First-principles data

a-In-Zn-O (cation ratio In:Zn = 1:5), O atom (bonded to 4 Zn; 3.16 Å from the defect) at an O vacancy holding one H (charge -1; as H on metal; the missing O was bonded to 1 In and 3 Zn; nearest metals Zn at 1.6 Å, Zn at 1.9 Å, In at 2.1 Å, Zn at 2.5 Å and Zn at 3.1 Å)
functional: HSE06 on r2SCAN geometries
remark: such values missed their lab check; a learned potential made the glass; it may ionize in a larger cell; metals trap two of the electrons, and in HSE06 such forms are almost never as stable as charge +1
quadrupole coupling C_Q of ¹⁷O: 3.26 MHz

protolytic cleavage of a ligand from IrCl3 by HN(CH3)2 yielding Ir(N(CH3)2)Cl2 and HCl in the gas phase
functional: ωB97X-D3(BJ)
activation entropy at 298 K and 1 bar (from separated reactants, singlet path): -190.8 J/(mol K)
zero-point contribution to the activation enthalpy (from separated reactants, singlet path): -5.1 kJ/mol

amorphous In-Ga-Zn oxide (In:Ga:Zn = 1:1:4), O atom (bonded to 1 Ga and 2 Zn; 3.16 Å from the defect) at an O vacancy (charge +2; the missing O was bonded to 2 In and 2 Zn; nearest metals Zn at 2.2 Å, Zn at 2.2 Å, Ga at 2.7 Å, In at 2.8 Å and In at 2.9 Å)
functional: r²SCAN
remark: not checked against measurements; a learned potential made the glass; without the cell's charged background, about 0.2 eV higher per unit of positive charge; with the core hole its sign may differ
initial-state O 1s binding-energy shift (relative to its element's mean in the defect-free film): -0.15 eV
initial-state O 1s binding-energy shift (relative to the same atom without the defect): 0.08 eV

PdSi (Pnma), free-standing 0.73 nm diameter [100] nanowire, 16 atoms per repeat, as Pd8Si8, 300 K, current along the wire
functional: r²SCAN
remark: not checked against measurements; partly reconstructed from the ideal cut
ballistic conductance (Fermi level shifted by -0.2 eV): 3.05 G₀
ballistic conductance (Fermi level shifted by -0.1 eV): 3.02 G₀
ballistic conductance (Fermi level shifted by +0.1 eV): 3.31 G₀
ballistic conductance (Fermi level shifted by +0.2 eV): 2.08 G₀